DFT-PBEsol predicts that the (001) facet of elemental iron in #225 (d_slab = 10.2 Å) (remark: doubtful) has a magnetization M of 1.75 μB per atom.

DFT-PBEsol predicts that Ge substituting for Ga in Hf2GaSb3 in P-4m2 (1 in 4) has a density of states N(E) averaged over approximately E_F ± 0.4 eV of 0.354 states/eV per atom.

PBE+U predicts that the (100) facet of ordered Zr0.5Ti0.5O2 in #31 (d_slab = 3.9 Å) (remark: doubtful: it includes the strain energy of another functional's geometry) has an E_surf of 0.48 J m⁻².

DFT-HSE06 predicts that the (001) facet of rutile-type zirconium(IV) oxide (d_slab = 8.1 Å) has an electron affinity of 1.58 eV. When ZrO2 (phase not stated) is measured, the electron affinity is 2.5 eV.